compound; space group; theory; shear modulus [GPa]; E [GPa]; measured
LaHg5; P-62m; r2SCAN; 10; 29; -
SrZn2O3; Immm; r2SCAN+rVV10; 63; 164; -
Fe3Ni2; I4/mmm; r2SCAN; 52; 142; Fe0.60Ni0.40 (alloy, Fm-3m): shear modulus 72 GPa (paramagnetic-state modulus)
HfCuSi; Pnma; r2SCAN; 95; 239; -
wolframite indium orthotantalate; P2/c; r2SCAN; 76; 202; -
Hf4GeC2; Cmcm; r2SCAN+rVV10; 114; 285; -
HfNbTe4; P-3m1; r2SCAN+rVV10; 23; 55; -
iron(II) pyroborate (Fe2B2O5); P-1; r2SCAN; 38; 103; -
Cs2SrBr4; I4/mmm; r2SCAN; 6; 17; -
KAg2PS4; I-42m; r2SCAN+rVV10; 16; 42; -
SrRuP; P4/nmm; r2SCAN+rVV10; 33; 80; -
NaHf3N4; P6_3/mmc; PBEsol; 97; 244; -
clinopyroxene CaMnSi2O6; -; r2SCAN+U; 58; 147; -
LaRu3B2; P6/mmm; r2SCAN; 103; 268; -
Ag3In2(PO4)3; C2/c; r2SCAN+rVV10; 39; 103; -
CrOF; Pmn2_1; r2SCAN+U+rVV10; 76; 200; -
NiPdSi2; P21/m; PBEsol; 71; 189; -
Ti4VSiSb2; I4/mcm; r2SCAN+rVV10; 78; 195; -
Ga4V2O9; C2/m; r2SCAN+U; 58; 156; -
Ba3Al2O6; I4/mmm; r2SCAN; 53; 138; -
Ga2GeSe; P-4m2; r2SCAN+rVV10; 37; 94; -
Li2Mg; C2/m; r2SCAN+rVV10; 8; 21; -
Sb2AsSe2; C2/m; r2SCAN; 16; 39; -
Na7Al2Sb5; P2_1/m; r2SCAN+rVV10; 18; 45; -
Na3MoO4; Pmn2_1; r2SCAN+U+rVV10; 18; 48; -
Ti8V15O52(AsO4); R3; r2SCAN; 38; 70; -
Mo2O5; P4/n; r2SCAN+U; 32; 72; -
Sr2Au3Sn5; Cmc2_1; r2SCAN+rVV10; 19; 52; -
Cs2CoSiO4; I-4; r2SCAN+U; 25; 68; -
TbPtIn5; P4/mmm; r2SCAN+rVV10; 33; 87; -
LaNiRuB2; I-4m2; r2SCAN; 76; 192; -
ZrRhSi; Pnma; r2SCAN; 104; 263; -